* D019 Ti3Sn in P6_3/mmc: r²SCAN average volume per atom 17.9 Å^3/atom
* cubic CrCu3 in Pm-3m: vdW-DF-cx (remark: not the ground state) calculated band gap 0.00 eV
* tetragonal Sr2Mg2BiSb in P4/nmm, m/n superlattice, m = 2, n = 2: HSE06 (remark: doubtful: it includes the strain energy of another functional's geometry) formation enthalpy -0.77 eV/atom
* trigonal Cr3Fe3N2 in P321, m/n superlattice, m = 1, n = 1: mBEEF density of states within about 0.4 eV of the Fermi energy 0.856 states/eV per atom, spin polarisation near the Fermi level 1.18 %, highest spin magnetic moment among all atomic sites 2.310 μ_B
* Zn4S2SeTe in I-4: revTPSS reciprocal of the direction-averaged inverse hole effective mass 0.338 m_0
* SiS2, freestanding sheet: r2SCAN+D4 CBM depth below vacuum 4.94 eV
* trigonal ZrNbC in P3m1, m/n superlattice, m = 1, n = 1: SCAN+rVV10 density of states within about 0.4 eV of the Fermi energy 0.765 states/eV per atom
* tetragonal NiZnGa in P4_2/mmc: r2SCAN+rVV10 (remark: doubtful: it includes the strain energy of another functional's geometry) formation enthalpy -0.28 eV/atom
* CaMgLa2Ga8 in P-4m2, 2 + 2 superlattice: rev-vdW-DF2 density of states within about 0.4 eV of the Fermi energy 0.537 states/eV per atom
* tetragonal WRh2Cu in I4/mmm: PBEsol average volume per atom 13.5 Å^3/atom
* tetragonal ordered Hf0.5Ti0.5Fe2Al in P4/nmm, m/n superlattice, m = 2, n = 2: r²SCAN magnetic moment 0.24 μB/atom
* Nb2CoIrSi2 in P-4m2, 2 + 2 superlattice: HSE06 bulk modulus K 222 GPa
* tetragonal Lu6InPbC2 in P4/mmm, m/n superlattice, m = 2, n = 2: PBEsol formation enthalpy -0.61 eV/atom
* rhombohedral MgSc2O in R-3m: PBEsol formation enthalpy -1.55 eV/atom
* trigonal ordered Ta0.5Nb0.5S2 in P-3m1, m/n superlattice, m = 4, n = 4: rVV10 density of states within about 0.4 eV of the Fermi energy 0.693 states/eV per atom
* ordered GaTe0.5Se0.5, freestanding sheet, parallel-stacked bilayer with Se in the hollow position: r²SCAN (remark: doubtful) E_vac − E_VBM 5.02 eV
* tetragonal Ba2HgSn in P4/mmm: PBEsol average volume per atom 35.9 Å^3/atom
* GeSnC in I41md: MACE-MPA-0 (machine-learned potential) average volume per atom 18.0 Å^3/atom
* orthorhombic VPdAu in Pmmm, m/n superlattice, m = 1, n = 1: LDA density of states within about 0.4 eV of the Fermi energy 0.849 states/eV per atom
* Zn2SiGeP4 in Pc, 2 + 2 superlattice: r²SCAN mean Ge–neighbor distance (4 nearest neighbors) 2.394 Å, mean Si–neighbor distance (4 nearest neighbors) 2.309 Å
* AgGaSeS in Pmm2, 1 + 1 superlattice: PBEsol formation enthalpy -0.43 eV/atom
* monoclinic KBiSTe in P2_1/m: MACE-MPA-0 (machine-learned potential) average volume per atom 32.5 Å^3/atom
* orthorhombic SrCo2Ga2 in Fddd: HSE06 formation enthalpy 0.02 eV/atom
* tetragonal ordered Al0.5Ga0.5N in P-4m2, m/n superlattice, m = 2, n = 2: PBEsol total (electronic + ionic) dielectric constant 9.4
* trigonal NaLaNiCuAs2 in P3m1, m/n superlattice, m = 1, n = 1: PBEsol formation enthalpy -0.65 eV/atom
* trigonal SrAt2 in P-3m1: r2SCAN+D3(BJ) average volume per atom 48.8 Å^3/atom
* orthorhombic Ba2ZrNbO6 in Pmma, m/n superlattice, m = 2, n = 2: HSEsol calculated band gap 0.00 eV
* rhombohedral Sr2BiBr in R-3m: HSE06 formation enthalpy -1.53 eV/atom
* orthorhombic ZrPdPtSiGe in C222, m/n superlattice, m = 1, n = 1: r²SCAN density of states within about 0.4 eV of the Fermi energy 0.524 states/eV per atom
* Au2NiRhO4 in R-3m, 2 + 2 superlattice: r²SCAN density of states within about 0.4 eV of the Fermi energy 0.319 states/eV per atom, spin polarisation near the Fermi level 52.47 %, highest spin magnetic moment among all atomic sites 1.180 μ_B
* tetragonal CuIrAl4 in P4/mmm, m/n superlattice, m = 1, n = 1: LDA average volume per atom 15.9 Å^3/atom
* monoclinic AgAlGaS3Br in Pm, m/n superlattice, m = 2, n = 2: HSE06 mass per unit volume 3.734 g/cm^3, mean nearest-neighbor separation 2.300 Å, a-axis length 7.293 Å, cell length b 3.702 Å, lattice parameter c 12.68 Å, lattice parameter β (conventional cell) 98.44 deg